Calculated properties

* GaCu2Sr2 in #71: DFT (PBEsol) DOS near EF (about ±0.2 eV) 0.615 states/eV per atom, shear modulus (VRH average) 19.09 GPa, Hill Young's modulus EH 48.52 GPa, orientationally averaged unscreened plasma frequency 3.891 eV, bulk resistivity × MFP, directional mean 15.93 10⁻¹⁶ Ω m², Poisson's ratio (Hill) 0.271
* InCu2Sb2 in #164: WC DOS near EF (about ±0.2 eV) 0.394 states/eV per atom
* Hf3Te2 in #139, +3% uniaxial deformation along [100]: DFT (PBEsol) DOS near EF (about ±0.2 eV) 0.495 states/eV per atom
* γ-MoC in P-6m2, +2% biaxial strain in the (10-10) plane: DFT (LDA) DOS near EF (about ±0.2 eV) 0.217 states/eV per atom, mean carrier speed at the Fermi energy 5.457 10⁵ m/s, strain energy 20.50 meV per atom, avg. in-plane stress (+ = tension) 15.99 GPa
* GaRuSr2 in #160, -1.5% equibiaxial strain in (0001): WC+SOC DOS near EF (about ±0.2 eV) 0.792 states/eV per atom, mean carrier speed at the Fermi energy 3.701 10⁵ m/s
* AuIr3 in #166: TASK DOS near EF (about ±0.2 eV) 0.843 states/eV per atom, mean carrier speed at the Fermi energy 5.720 10⁵ m/s
* PbMoY in #129, keeping the YMoGe lattice: r2SCAN+rVV10 DOS near EF (about ±0.2 eV) 0.782 states/eV per atom
* CdCu2GeSeTe3 in #8, +1.5% equibiaxial strain in (001): optB86b-vdW DOS near EF (about ±0.2 eV) 0.052 states/eV per atom
* HgNaRbF6 in #149: optPBE-vdW (remark: doubtful: a missing or small moment may come from starting with too little spin, or none) DOS near EF (about ±0.2 eV) 1.218 states/eV per atom
* Ta3Ti2 in #166: OFR2 DOS near EF (about ±0.2 eV) 1.710 states/eV per atom
* Pd2SrP4 in #139: rSCAN DOS near EF (about ±0.2 eV) 0.152 states/eV per atom
* Al2TaTi in #10: PBEsol+SOC DOS near EF (about ±0.2 eV) 0.895 states/eV per atom, mean carrier speed at the Fermi energy 2.683 10⁵ m/s